When *MoOCl4 → *MoCl4 + *O on Mo(321) predosed with chlorine to 7.2 atoms nm⁻² (cell cross-section 1.11 nm^2) is calculated with r2SCAN+rVV10//rev-vdW-DF2 (remark: the same calculation in rev-vdW-DF2 missed its lab check on clean surfaces' barriers; the layer rearranges into a higher form than its reference, and a lower one may exist; any barrier to entering the layer is left out; further bonds break past the saddle), the TS energy vs. gas-phase reactant is -3.41 eV.
We ran RPBE//rev-vdW-DF2 on IrH(PF3)4(ads) → Ir(PF3)4(ads) + H(ads) on Ir(111) at a CO precoverage of 5.6 nm⁻² (cell cross-section 1.61 nm^2) (remark: the barrier may be too high, as the path starts above the reactants' lowest state) and found that its TS energy vs. gas-phase reactant is 3.45 eV.
We ran optB88-vdW//rev-vdW-DF2 on HCOOH(ads) → COOH(ads) + H(ads) on Ru(0001) at a CO precoverage of 5.9 nm⁻² (cell cross-section 1.02 nm^2) (remark: the same calculation in rev-vdW-DF2 missed its lab check on clean surfaces' barriers; the barrier may be too high, as the path starts above the reactants' lowest state; any barrier to entering the layer is left out) and found that its TS energy vs. gas-phase reactant is -0.41 eV.
When the SiCl2SiCl3–Cl bond-breaking step Si2Cl6* → SiCl2SiCl3* + Cl* on Si-terminated Mo3Si(110) with 3.0 PF3 nm⁻² preadsorbed (cell cross-section 1.35 nm^2) is calculated with r2SCAN+rVV10//rev-vdW-DF2 (remark: the same calculation in rev-vdW-DF2 missed its lab check on clean surfaces' barriers; the layer rearranges into a higher form than its reference, and a lower one may exist; any barrier to entering the layer is left out), the TS energy vs. gas-phase reactant is -0.22 eV.
When the splitting of surface-bound HI into hydrogen and iodine adatoms on the (111) face of rhodium already carrying 9.9 CO per square nanometer (cell cross-section 1.01 nm^2) is calculated with r2SCAN+rVV10//rev-vdW-DF2 (remark: the same calculation in rev-vdW-DF2 missed its lab check on clean surfaces' barriers; any barrier to entering the layer is left out; the slab's lower magnetic state isn't used), the TS energy vs. gas-phase reactant is -0.19 eV.
When the reaction SiHCl3* → SiHCl2* + Cl* on Si-terminated C54-TiSi2(111) precovered with 3.7 N(CH3)2 per nm² (1.36 nm² cell) is calculated with RPBE//rev-vdW-DF2 (remark: the barrier may be too high, as the path starts above the reactants' lowest state; the surface itself rearranges; only an estimate, as no saddle converged), the TS energy vs. gas-phase reactant is 2.67 eV.
We ran r2SCAN+rVV10//rev-vdW-DF2 on the reaction Co(acac)2* → Co(acac)* + acac* on Si-terminated CoSi2(111) precovered with 2.7 acac per nm² (1.49 nm² cell, acac: acetylacetonate) (remark: the same calculation in rev-vdW-DF2 missed its lab check on clean surfaces' barriers; the barrier may be far too high, as the path may not begin at the reactant's lowest pose; the layer rearranges into a higher form than its reference, and a lower one may exist; the search may have missed a lower arrangement of the layer; may be bound too weakly, as this method favours another spin) and found that its TS energy vs. gas-phase reactant is 0.72 eV.
When the reaction Ru(acac)2(CO)2* → Ru(CH3C(O)CC(CH3)O)(acac)(CO)2* + H* on Al-terminated RuAl(100) precovered with 1.9 CH3CH(CH2)CH3 per nm² (1.61 nm² cell, acac: acetylacetonate) is calculated with rev-vdW-DF2 (remark: this method missed its lab check on clean surfaces' barriers; any barrier to entering the layer is left out), the TS energy vs. gas-phase reactant is -3.34 eV.
We ran RPBE//rev-vdW-DF2 on the elementary step SiH3CH3* → SiH2CH3* + H* on CoSi(100) (Co/Si termination, CH2CHCH2 precoverage 3.4 nm⁻²) (cell cross-section 1.17 nm^2) (remark: the barrier may be too high, as the path starts above the reactants' lowest state; the layer rearranges into a higher form than its reference, and a lower one may exist) and found that its TS energy vs. gas-phase reactant is 0.80 eV and its ΔΔE_TS (covered − clean, each vs. gas phase) is 1.09 eV.
We ran rev-vdW-DF2 on the reaction Si2H6* → 2 SiH3* on Si-terminated tetragonal WSi2(112) precovered with 9.6 CO per nm² (cell cross-section 1.24 nm^2) (remark: this method missed its lab check on clean surfaces' barriers; the layer has a lower arrangement that the search missed; the saddle has no imaginary mode on a rigid slab; the surface itself rearranges; counts from the reactant's rearranged layer; the top may be too high, as its layer is in a higher form than the reactant's; the search may have missed a lower arrangement of the layer; may include a further rebuilding of the surface; the layer is metastable; DFT didn't follow the whole path) and found that its TS energy vs. gas-phase reactant is 1.44 eV and its ΔΔE_TS (covered − clean, each vs. gas phase) is 1.28 eV.
When bond scission in Si2Cl6* giving SiCl2SiCl3* + Cl* on Si-terminated tetragonal MoSi2(112) after adsorption of an additional 16.9 Si atoms nm⁻² (cell cross-section 1.24 nm^2) is calculated with optB88-vdW//rev-vdW-DF2 (remark: the same calculation in rev-vdW-DF2 missed its lab check on clean surfaces' barriers; the layer has a lower arrangement that the search missed; the surface itself rearranges; counts from the reactant's rearranged layer; DFT didn't follow the whole path), the TS energy vs. gas-phase reactant is -0.56 eV.
We ran r2SCAN+rVV10//rev-vdW-DF2 on the reaction Sc(MeCp)3* → Sc(cyclo[C(CH2)CHCHCHCH])(MeCp)2* + H* on Al/Sc-terminated Al3Sc(111) precovered with 6.9 H per nm² (cell cross-section 2.03 nm^2) (remark: the same calculation in rev-vdW-DF2 missed its lab check on clean surfaces' barriers; the barrier may be too high, as the path starts above the reactants' lowest state; the search may have missed a lower arrangement of the layer; any barrier to entering the layer is left out) and found that its TS energy vs. gas-phase reactant is 0.24 eV.